Compound, Space group, Case, Functional, Remark, Result
monoclinic ScCr2Te4(001) slab, "C2/m, monoclinic", 18.4 Å film, DFT (LDA), -, density of states within about 0.2 eV of the Fermi level 0.589 states/eV per atom; spin polarisation near the Fermi level 48.80 %; largest spin moment on one atom 3.558 μB
monoclinic NbPt2Se3Te3, "Cm, monoclinic", -, r²SCAN+rVV10, -, lattice constant a 19.11 Å; lattice constant b 3.756 Å; lattice constant c 6.303 Å; density 8.096 g/cm³; mean distance to the nearest neighbour 2.588 Å; β of the conventional cell 90.40 °
dreyerite (bismuth vanadium tetraoxide), -, "Ca on the Bi site (Ca_Bi), 1 in 6", BLYP, doubtful: it includes the strain energy of another functional's geometry, substitution energy -2.8 eV
tetragonal SrZn4Ge3, "P4/mmm, tetragonal", "neutral Sr vacancy (VSr), 32-atom cell, from the pure elements", DFT (PBEsol), -, formation energy 2.8 eV